According to r2SCAN, the complex formed by an yttrium atom occupying a zirconium lattice site and an yttrium atom occupying a zirconium lattice site in monoclinic ZrO2 (P21/c) (charge 0, atom: Y with 6 O at 2.16 to 2.31 Å, part of the defect) has a net Bader charge on Y in the ground state of 2.21 e. At the r2SCAN level, an H atom (neighbours In at 1.78 Å (which has 5 O), In at 2.10 Å (4 O); nearest O at 2.66 and 2.69 Å; H at 2.16 Å) at an O vacancy holding two H (charge 0; as two H on metals; the missing O was bonded to 3 In; nearest metals In at 2.1 Å, In at 2.2 Å, In at 2.2 Å, In at 3.0 Å and In at 3.4 Å) in amorphous indium gallium zinc oxide with an atomic ratio of In:Ga:Zn = 4:1:1 (remark: such values missed their lab check, which had only other elements; a learned potential made the glass) shows a C_Q (e²qQ/h) of ²H of 0.072 MHz and a quadrupolar asymmetry parameter η_Q of 0.07. At the r2SCAN-D4/SMD//B3LYP-D4 level, the cleavage of the Sn–O bond by aqueous F⁻ in the Sn(OH)-OSnOH cluster model of SnO (3 further explicit waters, etchant at 1 mol/L, a path on which the metal first binds the new group) (remark: this method missed its lab check; includes the metal's uptake of water; the metal may hold too few waters; forms with a further bridge, which can be much lower, were left out) shows a ΔG of the reactant complex vs. separated reactants (25 °C) of -64.8 kJ/mol, a ΔG‡(TS1) vs. separated reactants (Sn–F formation, 25 °C) of -44.0 kJ/mol, a ΔG(separated reactants → intermediate) at 25 °C, with the bond still intact and a new ligand other than water on the metal of -88.3 kJ/mol, a relative free energy of TS2 at 25 °C (Sn-O cleavage, separated reactants taken as zero) of -64.4 kJ/mol and a ΔG of the product complex vs. separated reactants (25 °C) of -69.9 kJ/mol. At the RPBE//rev-vdW-DF2 level, SiCl4 adsorbate on the Si-terminated (011) surface of PtSi (axis setting b < a < c) precovered with 5.1 F atoms per nm² (1.58 nm² cell) (remark: the same calculation in rev-vdW-DF2 missed its lab check on clean surfaces) shows an adsorption energy (negative values indicate binding) of 0.32 eV and a change in adsorbate binding energy from the clean surface (positive = weakened, negative = strengthened) of 0.08 eV. At the HSE06 on r2SCAN+rVV10 geometries level, a bilayer of α-In2Se3-type In2Te3 (fourfold side down) in AbBcA BcCaB stacking (sites lettered from the bottom, anions in capitals) (remark: not checked against measurements; a layer's own planes slip at some shifts, so it may keep its form only by symmetry) shows a valence band maximum at 0.29 of the way from Γ to M relative to the upper vacuum level of -5.967 eV, a contribution of layer 1 from the bottom to the valence band maximum of 0.00 %, a contribution of layer 2 from the bottom to the valence band maximum of 100 %, a CBM energy at the Γ point referenced to the top-surface vacuum level of -5.611 eV, a layer-resolved CBM weight (layer 1, numbered bottom to top) of 90 % and a layer-resolved CBM weight (layer 2, numbered bottom to top) of 10 %. According to rev-vdW-DF2, Co5 supported on trimethylsilylated α-cristobalite SiO2(101) with OSiMe3 and OH surface densities of 2.4 and 2.4 nm⁻², respectively (unreacted with the surface) (remark: the same calculation in r2SCAN+rVV10 missed its lab check; may include a change of the surface itself; an atom lies within the surface; rests on an intact structure that is metastable against reacting with the surface; the flat form may be barely stable, or a saddle; the flat form isn't level) has a heaped or upright form energy, taken relative to the flat-lying form of -1.17 eV. At the r2SCAN+rVV10 on r2SCAN geometries level, cleavage fracture on a (0001) plane decorated with W_Ru substitutional defects in Ru (P63/mmc) (3.95 W per nm² or 1 per 4 primitive cells of the plane, neutral cell, cut between atomic planes 2.13 Å apart) (remark: the same calculation in r2SCAN missed its lab check) shows a change in relaxed work of separation per W atom (bulk-to-surface segregation energy, negative if embrittling) of 0.20 eV and a change in relaxed work of separation ΔW_sep/W_sep,0 relative to the pure crystal of 2.0 %. According to RPBE//rev-vdW-DF2, the reaction CH3CH2OH* + O* → CH3CH2O* + OH* on Mo(110) precovered with 10.7 O per nm² (1.12 nm² cell) (remark: not checked against measurements; the layer has a lower arrangement that the search missed) has a Δ_rE for separately adsorbed species of -0.35 eV. According to B3LYP-D4/C-PCM, the second intermediate in the aqueous cleavage of the Si-C bond of SiF3-C(SiH3)3 (a cluster model of SiC or SiCO) by HF2⁻ (3 further explicit waters, etchant at 1 mol/L, associative path; at this point: adduct) has a r(Si–C_leaving) of 1.982 Å. At the HSE06 on r2SCAN geometries level, an In atom (bonded to 6 O; 3.98 Å from the defect) at an O vacancy holding one H (charge -1; as H on metal; the missing O was bonded to 1 In, 2 Ga and 1 Zn; nearest metals Zn at 1.9 Å, Ga at 1.9 Å, In at 2.5 Å, Ga at 2.9 Å and Ga at 3.1 Å) in amorphous InGaZnO4 (remark: such values missed their lab check, which had only other elements; a learned potential made the glass; it may ionize in a larger cell; metals trap two of the electrons, and in HSE06 such forms are almost never as stable as charge +1; includes a lasting rearrangement of the glass) shows a ¹¹⁵In quadrupolar coupling constant C_Q of 176 MHz. According to r2SCAN+rVV10, polar orthorhombic (Pca21) Hf0.5Zr0.5O2 with Zn on 6.25% of the cation sites and W on 6.25% of the cation sites (stress-free, one quasi-random Hf14Zr14Zn2W2O64 cell, uniform polarization reversal through the tetragonal structure) has an average anion displacement during polarization switching, measured against the cations of 0.551 Å and a path-averaged Z* per anion of -1.98 e. At the ωB97M-V//ωB97X-D3(BJ) level, the gas-phase reaction Mo(N(CH3)2)4 + C6H5OH → Mo(OC6H5)(N(CH3)2)3 + HN(CH3)2 (second reactant: a molecular model of a phenolic hydroxyl; surface modeled: an oxidised carbon mask, or a resist) shows an Eckart tunneling coefficient of the highest-lying transition state at 100 °C of 1, an Eckart tunneling coefficient of the highest-lying transition state at 200 °C of 1, an Eckart tunneling coefficient of the highest-lying transition state at 300 °C of 1 and an Eckart tunneling coefficient of the highest-lying transition state at 400 °C of 1. According to HSE06, the complex formed by a fluorine atom occupying an oxygen lattice site and an aluminum atom occupying a titanium lattice site in rutile TiO2 (charge -1, spin 1/2, about C1 symmetry, nucleus: Ti with 6 O at 1.92 to 2.00 Å, 3.57 Å from the atom with the most spin, mean of 2 alike) (remark: not checked against measurements) has a nuclear quadrupole coupling constant C_Q of ⁴⁷Ti of -13.8 MHz and an electric field gradient asymmetry parameter of 0.61. At the LAK on r2SCAN geometries level, an In atom (bonded to 6 O at 2.06 to 2.63 Å) in indium gallium oxide (amorphous, 1 In per 2 Ga) (defect-free, quenched sample 6) (remark: such values missed their lab check, which had only other elements; a learned potential made the glass) shows a ¹¹⁵In quadrupolar coupling constant C_Q of -246 MHz. At the RPBE//rev-vdW-DF2 level, the step from cyclo[CH(O)CHCHCHCH]* and O* (initial state) to cyclo[CCHCH(O)CHCH]* and OH* (final state) on the Rh(100) facet shows an E_a relative to separately adsorbed reactants of 1.54 eV. According to DD-r2SCAN, Ca on Ga's site next to S on N's site in wurtzite GaN (P63mc) (net spin 1 μB at charge +1 and 0 μB at charge 0) has a donor level (0/+) above E_v of 0.57 eV and a donor level (0/+) below E_c of 3.13 eV.